First-principles data

DFT-PBEsol predicts that LiICl [P1] has a wavenumber of the lowest-lying optical phonon at the Brillouin zone centre (negative if imaginary) of 14.66 1/cm, an average ε$_∞$ of 3.549 and a n$_{avg}$ (long-wavelength limit, mean over directions) of 1.884. PET-OMAD-S (machine-learned potential) predicts that the barium silver silicide BaAg$_3$Si [I4mm] has a wavenumber of the lowest-lying optical phonon at the Brillouin zone centre (negative if imaginary) of 44.41 1/cm. DFT-r2SCAN gives CsK2BiF6 [R3] (at 1.5 GPa) a wavenumber of the lowest-lying optical phonon at the Brillouin zone centre (negative if imaginary) of 62.54 1/cm, an average ε$_∞$ of 2.235, a n$_{avg}$ (long-wavelength limit, mean over directions) of 1.495 and an optical anisotropy Δn (n$_e$ − n$_o$) of -0.024. DFT-r2SCAN predicts that Hf2Co3Al [R-3m] has a wavenumber of the lowest-lying optical phonon at the Brillouin zone centre (negative if imaginary) of 88.62 1/cm. PET-OMat-S (machine-learned potential) predicts that Sc$_4$Zr$_2$Al$_2$ON [I4/mmm] has a wavenumber of the lowest-lying optical phonon at the Brillouin zone centre (negative if imaginary) of 92.68 1/cm. PET-OMat-S (machine-learned potential) gives stannite-type Ag$_2$ZnGeSe$_4$ a wavenumber of the lowest-lying optical phonon at the Brillouin zone centre (negative if imaginary) of 37.07 1/cm. DFT-r2SCAN predicts that Li$_2$Zn$_2$AsP [Cm] (uniaxially strained by +2.4% along [100]) has a wavenumber of the lowest-lying optical phonon at the Brillouin zone centre (negative if imaginary) of 88.39 1/cm, an average ε$_∞$ of 10.72 and a n$_{avg}$ (long-wavelength limit, mean over directions) of 3.274. DFT-HSE06 predicts that Ta4CuAg2 [Cmmm] has a wavenumber of the lowest-lying optical phonon at the Brillouin zone centre (negative if imaginary) of 60.08 1/cm. DFT-PBEsol gives the potassium cadmium tin oxide K$_2$CdSnO$_4$ [I$\bar{4}$] a wavenumber of the lowest-lying optical phonon at the Brillouin zone centre (negative if imaginary) of 82.82 1/cm, an average ε$_∞$ of 3.601, a n$_{avg}$ (long-wavelength limit, mean over directions) of 1.898 and an optical anisotropy Δn (n$_e$ − n$_o$) of -0.008. DFT-HSE06 gives LaY2NC2 [P-3m1] (+2% biaxial strain in the (0001) plane, other dimensions held) a wavenumber of the lowest-lying optical phonon at the Brillouin zone centre (negative if imaginary) of 91.53 1/cm. DFT-PBEsol gives intermetallic TiPt$_4$Al [Cmmm] ((001)-plane biaxial strain: +1%) a wavenumber of the lowest-lying optical phonon at the Brillouin zone centre (negative if imaginary) of 60.23 1/cm. BEEF-vdW predicts that 1T-vanadium diselenide [P$\bar{3}$m1] ([1$\bar{1}$00]–[11$\bar{2}$0] shear strain: +4.5%) has a wavenumber of the lowest-lying optical phonon at the Brillouin zone centre (negative if imaginary) of 133.4 1/cm. SOGGA gives Sc7In [Fm-3m] a wavenumber of the lowest-lying optical phonon at the Brillouin zone centre (negative if imaginary) of 87.23 1/cm. DFT-PBEsol gives rubidium iodate (RbIO$_3$) [R3m] a wavenumber of the lowest-lying optical phonon at the Brillouin zone centre (negative if imaginary) of 78.56 1/cm. DFT-PBEsol gives the potassium sodium iridium hydride K$_2$NaIrH$_6$ [Fm$\bar{3}$m] ((110)-plane biaxial strain: +0.8%) a wavenumber of the lowest-lying optical phonon at the Brillouin zone centre (negative if imaginary) of 117.2 1/cm, an average ε$_∞$ of 3.531 and a n$_{avg}$ (long-wavelength limit, mean over directions) of 1.879. DFT-PBEsol gives intermetallic RuCu$_3$ [Pm$\bar{3}$m] a wavenumber of the lowest-lying optical phonon at the Brillouin zone centre (negative if imaginary) of 159.3 1/cm, an electron-phonon interaction constant lambda of 0.410 and an electron mean free path at room temperature of 3.848 nm. DFT-r2SCAN predicts that SrPbSeO$_6$ [P312] (with the lattice vectors of SrPbTeO$_6$) has a wavenumber of the lowest-lying optical phonon at the Brillouin zone centre (negative if imaginary) of 94.24 1/cm, an average ε$_∞$ of 4.030 and a n$_{avg}$ (long-wavelength limit, mean over directions) of 2.007. CHGNet 0.3.0 (machine-learned potential) predicts that the strontium vanadium oxide SrVO$_2$ [R$\bar{3}$m] (remark: not the ground state) has a wavenumber of the lowest-lying optical phonon at the Brillouin zone centre (negative if imaginary) of 112.3 1/cm. DFT-PBEsol gives ordered Cd0.25Mg0.75Te0.25S0.25Se0.5 [Amm2] a wavenumber of the lowest-lying optical phonon at the Brillouin zone centre (negative if imaginary) of 33.63 1/cm. vdW-DF-cx predicts that the scandium nitride Sc$_2$N [P$\bar{3}$m1] (with the lattice vectors of Sc$_2$O) has a wavenumber of the lowest-lying optical phonon at the Brillouin zone centre (negative if imaginary) of 220.3 1/cm. PET-MAD-S 1.6 (machine-learned potential) predicts that the rubidium silver gallium fluoride RbAgGaF$_6$ [C2] has a wavenumber of the lowest-lying optical phonon at the Brillouin zone centre (negative if imaginary) of 42.62 1/cm. DFT-r2SCAN predicts that CoNiGeSi$_3$ [R3m] (uniaxially strained by +0.8% along [0001]) has a wavenumber of the lowest-lying optical phonon at the Brillouin zone centre (negative if imaginary) of 105.8 1/cm. DFT-HSE06 gives intermetallic MgZr$_3$Ti$_2$ [P4/mmm] a wavenumber of the lowest-lying optical phonon at the Brillouin zone centre (negative if imaginary) of 69.90 1/cm. DFT-r2SCAN gives cotunnite hafnia [Pnma] ((001)-plane biaxial strain: -1.2%) a wavenumber of the lowest-lying optical phonon at the Brillouin zone centre (negative if imaginary) of 84.25 1/cm, an average ε$_∞$ of 5.313 and a n$_{avg}$ (long-wavelength limit, mean over directions) of 2.305. In experiments on unstrained HfO2 (phase not stated), the electronic permittivity is 4 (refractive index squared) and the refractive index is 2.08 (at 480 nm).